Computed values

| Formula | Symmetry | Functional | E(S1) − E(T1) [meV] | Lowest singlet exciton binding energy from the Bethe–Salpeter equation [eV] | Energy difference ΔE between the first non-dark singlet state and the lowest singlet state [meV] |
|---|---|---|---|---|---|
| CsHBr₂ | Pnma | the Bethe-Salpeter equation (on r2SCAN's bands) | 762.9 | 1.132 | 5 |